1. TiNiSi (F-43m): DFT-PBEsol elastic constant C44 109.2 GPa, Poisson's ratio (Hill average) 0.255, longitudinal speed of sound in a polycrystal 7.564 km/s, transverse speed of sound in a polycrystal 4.341 km/s, elastic Debye temperature 595.9 K
2. PbFI (P4/nmm, no. 129): PET-OMAD-S (machine-learned potential) elastic constant C44 3.15 GPa, Poisson's ratio (Hill average) 0.255, longitudinal speed of sound in a polycrystal 1.816 km/s, transverse speed of sound in a polycrystal 1.042 km/s, elastic Debye temperature 115.6 K
3. NbRuRhGa (P4mm, no. 99): PET-OMat-S (machine-learned potential) elastic constant C44 80.59 GPa, Poisson's ratio (Hill average) 0.374, longitudinal speed of sound in a polycrystal 5.240 km/s, transverse speed of sound in a polycrystal 2.349 km/s, elastic Debye temperature 319.4 K
4. TaW2Nb (F-43m, no. 216): DFT-PBEsol elastic constant C44 65.59 GPa, Drude plasma energy (mean over directions) 8.059 eV, resistivity times mean free path, ρλ (mean over directions) 6.442 10⁻¹⁶ Ω m², Poisson's ratio (Hill average) 0.360, longitudinal speed of sound in a polycrystal 4.739 km/s, transverse speed of sound in a polycrystal 2.217 km/s
5. W2VN3 (P-6m2, no. 187): PET-OMat-S (machine-learned potential) elastic constant C44 131.4 GPa, Poisson's ratio (Hill average) 0.281, longitudinal speed of sound in a polycrystal 6.625 km/s, transverse speed of sound in a polycrystal 3.657 km/s, elastic Debye temperature 566.1 K
6. TaSiC2 (P3m1, no. 156): MACE-MPA-0 (machine-learned potential) elastic constant C44 41.47 GPa, Poisson's ratio (Hill average) 0.356, longitudinal speed of sound in a polycrystal 5.597 km/s, transverse speed of sound in a polycrystal 2.644 km/s, elastic Debye temperature 381.0 K
7. β-sodium azide: DFT-PBEsol elastic constant C44 -0.55 GPa
8. ScInN2 (P3m1, no. 156): PET-OMat-S+D3(BJ) (machine-learned potential) elastic constant C44 48.07 GPa, Poisson's ratio (Hill average) 0.342, longitudinal speed of sound in a polycrystal 6.150 km/s, transverse speed of sound in a polycrystal 3.014 km/s, elastic Debye temperature 409.3 K
9. PbSnSe2 (R-3m, no. 166): PET-OMAD-S (machine-learned potential) elastic constant C44 41.95 GPa, Poisson's ratio (Hill average) 0.293, longitudinal speed of sound in a polycrystal 3.220 km/s, transverse speed of sound in a polycrystal 1.741 km/s, elastic Debye temperature 191.9 K
10. Ba2CuO2Cl (R-3m, no. 166): PET-OMAD-S (machine-learned potential) elastic constant C44 11.52 GPa, Poisson's ratio (Hill average) 0.360, longitudinal speed of sound in a polycrystal 3.670 km/s, transverse speed of sound in a polycrystal 1.716 km/s, elastic Debye temperature 198.1 K
11. SrGaSiH (P3m1, no. 156): DFT-PBEsol elastic constant C44 44.18 GPa, highest zone-centre vibration of the computed cell 1109 cm⁻¹, Poisson's ratio (Hill average) 0.180, longitudinal speed of sound in a polycrystal 5.202 km/s, transverse speed of sound in a polycrystal 3.250 km/s, elastic Debye temperature 406.1 K
12. HfMoWC2 (R3m, no. 160): MACE-MPA-0 (machine-learned potential) elastic constant C44 80.20 GPa, Poisson's ratio (Hill average) 0.334, longitudinal speed of sound in a polycrystal 5.612 km/s, transverse speed of sound in a polycrystal 2.801 km/s, elastic Debye temperature 402.8 K